Crystal	Symmetry	Case	Functional	Remark	Result
bare W(110) surface	-	ordered monolayer of the carboxylic acid C11H5F17O2 (R-COOH → RCOO* + ½ H2, R = 1H,1H,2H,2H-perfluorodecyl), packing density 2.83 molecules/nm², 1 per supercell	optB88-vdW on rev-vdW-DF2 geometries	this kind of calculation missed its lab check; such changes were mostly too negative; noisy by about 0.05 eV	work function shift relative to the uncoated surface -0.89 eV
a-SiO2 (4.1 OH/nm²)	-	reaction O-[C3H9Si]* + HfCp2Me2 → O-Hf(C5H5)2Me* + [C3H9Si]Me (HfCp2Me2 = bis(cyclopentadienyl)dimethylhafnium) at a full inhibitor layer of (dimethylamino)trimethylsilane (bound by SiMe3(NMe2) + H* → SiC3H9* + C2H7N; 2.8 per nm²), cell footprint 1.45 nm²	ωB97M-V//r2SCAN+rVV10	not checked against measurements; a higher saddle may lie on the way; from a constrained structure, not a true saddle; one patch of a glass that a learned potential made; the slab has a lower form	apparent activation energy relative to the separated reactants 2.26 eV; reaction barrier from the adsorbed state 2.96 eV
amorphous InGaZnO4	-	O atom (bonded to 1 In and 3 Ga; 3.21 Å from the defect) at an O vacancy holding one H (charge +1; as H on metal; the missing O was bonded to 2 Ga and 1 Zn; nearest metals Ga at 1.8 Å, Zn at 2.0 Å, Ga at 2.8 Å, Zn at 3.2 Å and In at 3.3 Å)	r²SCAN	not checked against measurements; a learned potential made the glass; without the cell's charged background, about 0.2 eV higher per unit of positive charge; with the core hole its sign may differ	O 1s binding energy shift without final-state effects, relative to the O average in the defect-free film 0.05 eV; initial-state oxygen 1s core-electron binding energy minus that of the same atom without the defect -0.29 eV
adsorbed MoO(N(CH3)2) on Mo(111)	-	-	rev-vdW-DF2	this method missed its lab check	energy of formation from Mo(s), CH4(g), NH3(g), H2O(g) and H2(g) -1.10 eV
β-ZrF4(100) bearing one additional ZrF4 unit	-	ligand transfer F* + SiCl2(CH3)2 → Cl* + SiFCl(CH3)2, which hands Cl to the added Zr atom (originally bonded to 6 F), simulation cell with a 1.54 nm² cross-section parallel to the surface	ωB97M-V//r2SCAN+rVV10	not checked against measurements	initial-state adsorption energy E_ads (negative values indicate binding) -0.66 eV; reaction energy from the separated reactants to the separated products 0.02 eV; final-state energy before desorption, relative to the separated reactants -0.90 eV; desorption energy of the volatile product 0.92 eV; reaction energy with the surface in its lowest-energy configuration found, separated reactants to separated products -0.17 eV
Ir substituting for Al at the Σ3 (111)[1-10] symmetric tilt grain boundary in CsCl-type IrAl	-	most stable site, one antisite atom per 0.62 nm²	r²SCAN	-	minimum Ir-Al separation at the Ir antisite 2.42 Å; minimum Ir-Ir interatomic distance measured from the antisite atom 2.68 Å; Bader charge of the antisite Ir atom -1.56 e; Voronoi-partitioned volume per atom for the Ir antisite atom 15.6 Å^3
*Ta(NH3)I3 → *Ta(NH2)(HI)I2 on ε-TaN(10-11) (N-terminated)	-	-	rev-vdW-DF2	this method missed its lab check; only an estimate, as no saddle converged	activation energy from the adsorbed reactant 2.27 eV
AlN(10-10) fully covered by NH2 on the top Al sites and H on the top N sites, one per site	-	reaction N-H* + AlCl3 → N-AlCl2* + HCl (first ligand exchange), cell cross-section 0.93 nm² parallel to the surface	transition-state theory on rev-vdW-DF2//r2SCAN+rVV10	r2SCAN+rVV10 missed its lab check on barriers; the products lie above the transition state	lg(k/s⁻¹), adsorbed state → TS, at 100 °C 5.4; lg(k/s⁻¹), adsorbed state → TS, at 200 °C 7.0; lg(k/s⁻¹), adsorbed state → TS, at 300 °C 8.0; lg(k/s⁻¹), adsorbed state → TS, at 400 °C 8.8
SiH(NMe2)3 adsorbed on hydroxylated monoclinic ZrO2(-111), with 4.5 bridging OH per nm²	-	intact molecule, surface coverage 0.75 nm^-2	ωB97M-V//r2SCAN+rVV10	not checked against measurements; a bond of the surface opens	adsorbate binding energy E_b (more negative = stronger binding) -1.49 eV
cubic BAs	F-43m	N on As's site, charge -1, 1 unpaired electron, N relaxed off the site, no free-carrier scattering, 1e20 defects/cm³	PBEsol (partly with r2SCAN force constants) + T-matrix and Boltzmann transport	the same calculation in r2SCAN missed its lab check on dopants that give free carriers; leaves out scattering by the defect's spin or reorientation; from a small supercell, whose images affect the defect strongly	LTC at 300 K with the defect modelled solely by its mass difference ΔM 225 W/(m K); lattice thermal conductivity κ_L at 300 K including only the force-constant perturbation of the defect 140 W/(m K)
hydroxylated α-Al2O3(0001), with 15.3 bridging OH per nm²	-	surface O atom (bonded to 2 Al, and to Hf of the adsorbate; accepting an H bond from O; level with the adsorbate-free surface's top heavy atom) beside the adsorbed product of the step O-H* + HfBr4 → O-HfBr3* + HBr, coverage 0.73 per nm²	r2SCAN on r2SCAN+rVV10 geometries	the product may have lower forms	ground-state partial charge on O from Bader analysis -1.45 e; Bader charge on core-ionised O, counting the hole's positive charge -0.86 e
amorphous oxide with a metal composition of In:Ga:Zn = 4:2:3	-	Ga atom (bonded to 4 O; 3.26 Å from the defect) at an O vacancy holding two H (charge +2; as one H on metal and a hydroxyl; the missing O was bonded to 1 In, 1 Ga and 2 Zn; nearest metals Ga at 1.8 Å, Zn at 2.1 Å, In at 2.5 Å, Zn at 2.9 Å and Zn at 3.5 Å)	r²SCAN	not checked against measurements; a learned potential made the glass; without the cell's charged background, about 0.2 eV higher per unit of positive charge; with the core hole its sign may differ	Ga 1s binding energy shift without final-state effects, relative to the Ga average in the defect-free film 0.06 eV; initial-state gallium 1s core-electron binding energy minus that of the same atom without the defect 0.08 eV
GaAs	F-43m	Al on Ga's site at the intrinsic stacking fault on (111), charge 0, relative to its site in the bulk	HSE06 on r2SCAN geometries (VASP)	not checked against measurements	site energy at 0.4 Å from the fault center toward the cation face (hexagonal stacking) -0.011 eV; site energy at 2.9 Å from the fault center toward the anion face (hexagonal stacking) -0.004 eV
Sb4/Ta(110)	-	most stable configuration found, no reaction with the surface	RPBE	the same calculation in r2SCAN+rVV10 missed its lab check; a much lower form may have been missed	E_b/n relative to isolated adatoms (positive = attractive) -0.03 eV; E_detach (one atom to an isolated adatom) -0.06 eV; cluster binding energy per atom with respect to atoms in vacuum (> 0 if bound) 3.96 eV; energy required to break up into separate 2- and 2-atom clusters on the surface -0.05 eV
hydroxylated m-HfO2(-111) surface (OH coverage: 2.3 nm⁻² terminal, 2.3 nm⁻² bridging)	-	band of the rock of CH3 bonded to O (6 modes per cell) at the reacting site after the step O-H* + Hf(OMe)4 → O-Hf(OMe)3* + MeOH, cell covering 1.3 square nanometres	GGA-PBEsol	not checked against measurements; the product may have lower forms	IR intensity per cell from the dynamic dipole normal to the surface 1.1 km/mol
otherwise H-covered GaN(0001), with one Mg atom in the nearest like top site that isn't bonded to the site	-	reaction NH2* + H* → NH3(g) (recombinative desorption) at two neighbouring top atoms (Ga-NH2 and Ga-H), H on three top atoms in four, 1.05 nm² cell	r2SCAN+rVV10	this method missed its lab check on barriers; the surface rearranged as it relaxed	activation energy 0.26 eV; activation energy of the reverse reaction starting from the adsorbed products 1.35 eV; ΔE‡_overall, largest rise from any state to a subsequent one, desorption step included 1.46 eV
Sn2Al2Sr3	Immm	r2SCAN-optimized geometry with lattice parameters a < b < c	GGA-PBEsol	-	specific Sharvin conductance, (111) plane 0.212 ×10¹⁵ S/m²
3C-gallium phosphide	-	As-for-Ga substitution	HSE	-	emission FWHM at 300 K for hole capture in charge state 0 0.28 eV
Lu-doped polar orthorhombic ZrO2 (Pca2₁) with Lu on 6.25% of cation sites and charge-compensating vacancies on 1.56% of O sites	-	(001) film, in-plane biaxial strain 0%, a single quasi-random Zr30Lu2O63 configuration	GGA-PBEsol	not checked against measurements	a-axis length 5.261 Å; lattice parameter b 5.061 Å; cell length c 5.094 Å
aqueous cleavage of the Ga-O bond of Ga(OH)2(H2O)-OSn(OH)3 (a cluster model of an oxide of In, Ga, Zn or Sn, such as IGZO or ITO) by oxalic acid	-	3 additional explicit water molecules, 1 M etchant, pathway in which the metal first binds the incoming group	LC-ωPBE-D3(BJ)/SMD//B3LYP-D4	this method missed its lab check; includes the metal's uptake of water; the metal may hold too few waters; forms with a further bridge, which can be much lower, were left out	relative free energy of the product complex (PC) at 25 °C, with the sum of the isolated reactants set to zero -91.5 kJ mol⁻¹
gas-phase reaction BiMe2(NEtMe) → BiMe2 + NEtMe	-	-	CCSD(T)//PBE0-D3(BJ)	not checked against measurements	bond dissociation enthalpy, ΔH_298 186.6 kJ mol⁻¹
Cl-covered Si0.75Ge0.25(001)-2×1, strained to the lattice of Si (−1.0%)	-	reaction GeH4(g) + Cl* → H* + GeH3Cl(g) (exchange with a surface group; the two bonds swap partners) at a surface Si atom, 2.36 nm² cell	r2SCAN+rVV10	one random arrangement of the alloy	H-Si internuclear distance across the new bond in the optimized product structure 1.49 Å
lone copper atom on a free-standing one-layer 1H-WS2 membrane with a top-side S vacancy dimer	-	-	rev-vdW-DF2 on r2SCAN+rVV10 geometries	not checked against measurements	penetration barrier from above, relative to the landing site 4.27 eV; energy barrier for penetration through the sheet from below, measured from the landing site 3.04 eV
polar orthorhombic (Pca2_1) ZrO2, Al on 12.5% of cation sites, Ge on 6.25% of cation sites, compensating O vacancies on 3.12% of O sites	-	zero external stress, one Zr26Al4Ge2O62 SQS supercell, one domain, index 1 for the long axis and 3 for the polar axis, pointing along P relative to fluorite	HSE	not checked against measurements; the polar phase is strongly distorted	elastic constant C44 60 GPa; elastic constant C55 21 GPa; elastic constant C66 73 GPa
the aqueous cleavage of the Hf-O bond of Hf(OH)3-OHf(OH)3 (a cluster model of HfO2) by F⁻	-	1 further explicit water, etchant at 1 mol/L, a path on which the metal first binds the new group	B3LYP-D4/C-PCM	this method missed its lab check; the metal has fewer neighbors than in many solids, so may react far more easily than its film; the metal may hold too few waters; with so few waters the separated reactants lie too high, so the etchant seems too reactive; ωB97M-V's barriers on metals are below measured ones; forms with a further bridge, which can be much lower, were left out	Gibbs free energy increase at 25 °C between the two points that define the ωB97M-V barrier 61.3 kJ mol⁻¹
otherwise H-terminated 4H-SiC(000-1) with bilayer steps	-	reaction Cl* + H* → HCl(g) (recombinative desorption) at an atom of a step's edge and a top atom bonded to it (Si-Cl and C-H), cell cross-section 2.62 nm² parallel to the surface	rev-vdW-DF2//r2SCAN+rVV10	r2SCAN+rVV10 missed its lab check on barriers; the saddle may be that of another motion	activation energy 3.51 eV; activation energy of the reverse reaction starting from the adsorbed products 0.09 eV; ΔE‡_overall, largest rise from any state to a subsequent one, desorption step included 3.74 eV
tungsten mononitride (WN)	Pm-3m	F interstitial, most stable configuration, F on the site of a displaced N atom, 4 W and 1 N neighboring F, host N left off lattice positions	r²SCAN	-	smallest ħω of the three localized F modes in a rigid host lattice 29 meV; energy quantum of the second-highest of the three localised fluorine vibrations with the host held fixed 44 meV; vibrational quantum hν of F in a rigid host (stiffest of three modes) 51 meV
SiClOC(CH3)(CHC(CH3)(O)) on NiSi2(111), Si termination	-	-	r2SCAN+rVV10//rev-vdW-DF2	the same calculation in rev-vdW-DF2 missed its lab check	formation energy relative to CH4(g), H2O(g), SiH4(g), HCl(g) and H2(g) 2.82 eV
NO on unpassivated NiAl(110)	-	intact molecule, surface coverage 1.08 nm^-2	RPBE	-	shortest bond from adsorbate N to surface Ni 1.92 Å
third transition state in the aqueous cleavage of the Si-O bond of Si(OSi(OH)3)F2-OSi(OH)3 (a cluster model of SiO2) by water	-	3 further explicit waters, in pure water, associative path; at this point: Si-O breaks and H transfer	B3LYP-D4/C-PCM	-	Si(central)–O(leaving) bond length 1.941 Å; magnitude of the imaginary vibrational frequency 540 cm^-1
free-standing 2H-MoS2 monolayer with an adsorbed Zr atom	-	-	r2SCAN+rVV10 + SOC	such values missed their lab check	charge-state transition level (2+/+) referenced to the VBM 0.16 eV; charge-state transition level (2+/+) under the CBM 1.57 eV; CTL (+2/+1) w.r.t. vacuum -5.97 eV
gaseous TaCl4(dmp)⁺	-	doublet, cation of: tetrachloro(3-dimethylaminopropyl)tantalum	ωB97X-D3(BJ)	the ion is at best metastable	θ_C-Ta-N 75 deg; narrowest Cl–Ta–Cl angle 91 deg; largest Cl–Ta–Cl bond angle 156 deg; smallest ∠(Cl–Ta–N) 83 deg; widest Cl–Ta–N angle 162 deg